crystal  system  method  remark  result
bare Cu(111)  reaction Ru(tmm)(CO)3 → Ru(tmm)(CO)2* + CO* (Ru(tmm)(CO)3 = tricarbonyl(trimethylenemethane)ruthenium) at a full inhibitor layer of butanoic acid (bound by nPrCOOH → C4H7O2* + ½ H2; 6.1 per nm²), less one molecule per cell,, 1.48 nm² cell, gas at 10 Pa  transition-state theory on optB88-vdW//r2SCAN+rVV10  not checked against measurements; an unconfirmed saddle; the inhibitors move aside, over an unknown barrier; the product can fall back, so it assumes a further step that takes 1 s; with estimated vibrations  log10 of the net rate per site in s⁻¹ at 150 °C, ignoring competing reactions -36.6; log10 of the net rate per site in s⁻¹ at 250 °C, ignoring competing reactions -32.1; log10 of the net rate per site in s⁻¹ at 350 °C, ignoring competing reactions -29.1
bare TiN(100)  reaction Mo(CO)6 → Mo(CO)5* + CO* at a full inhibitor layer of hexafluoroacetylacetone (enol) (bound by Hhfac → C5HO2F6* + ½ H2; 2.8 per nm²), 1.78 nm² cell, gas at 10 Pa  transition-state theory on optB88-vdW//r2SCAN+rVV10  not checked against measurements; from a constrained structure, not a true saddle; its electronic state is in doubt; with estimated vibrations  base-10 logarithm of the unimolecular rate constant from the adsorbed state in s⁻¹ at 250 °C -37.5
a-HfO2 with a surface OH coverage of 6.7 per nm²  reaction O-[C4H12NSi]* + Hf(OiPr)4 → O-Hf(OiPr)3* + [C4H12NSi]OiPr (Hf(OiPr)4 = tetraisopropoxohafnium) at a full inhibitor layer of bis(dimethylamino)dimethylsilane (bound by SiMe2(NMe2)2 + H* → SiC4H12N* + C2H7N; 1.7 per nm²), slab cell with a surface area of 1.19 nm²  optB88-vdW//r2SCAN+rVV10  not checked against measurements; crowded by its periodic images; one patch of a glass that a learned potential made  activation barrier from the adsorbed state 2.05 eV
methylated amorphous SiO2 (a model of SiOCH), with 2.8 Si-CH3 and 1.4 OH per nm²  reaction O-H* + AlH3(NMe3) → O-AlH2(NMe3)* + H2 (AlH3(NMe3) = trihydrido(trimethylamine)aluminium) at a full inhibitor layer of (dimethylamino)trimethylsilane (bound by SiMe3(NMe2) + H* → SiC3H9* + C2H7N; 0.7 per nm²), 1.45 nm² cell, gas at 10 Pa  transition-state theory on rev-vdW-DF2//r2SCAN+rVV10  not checked against measurements; one patch of a glass that a learned potential made; the slab may have a lower form; with estimated vibrations  log10 of the net rate per site in s⁻¹ at 150 °C, ignoring competing reactions -11.6; log10 of the net rate per site in s⁻¹ at 250 °C, ignoring competing reactions -9.5; log10 of the net rate per site in s⁻¹ at 350 °C, ignoring competing reactions -8.0
Ru (0001), bare  tris(tert-butoxy)(hydroxy)silane adsorbed on a full inhibitor layer of butanethiol (bound by BuSH → C4H9S* + ½ H2; 5.7 per nm²), less one molecule per cell,, slab cell with a surface area of 1.57 nm²  optB88-vdW//r2SCAN+rVV10  not checked against measurements  adsorption energy of the intact molecule, negative when bound -1.04 eV
W (110), bare  reaction [C4H9S]* + Zr(NMe2)4 → NMe2* + [C4H9S]Zr(NMe2)3 (Zr(NMe2)4 = tetrakis(dimethylamido)zirconium) at a full inhibitor layer of butanethiol (bound by BuSH → C4H9S* + ½ H2; 6.1 per nm²), less one molecule per cell,, 10 Pa gas pressure, 1.48 nm² cell  transition-state theory on r2SCAN+rVV10  not checked against measurements; from a constrained structure, not a true saddle; the reference layer relaxed to a lower form; with estimated vibrations  log10(ν / s⁻¹) of the reaction out of the adsorbed state at 250 °C 8.0; base-10 logarithm of the unimolecular rate constant from the adsorbed state in s⁻¹ at 250 °C -39.0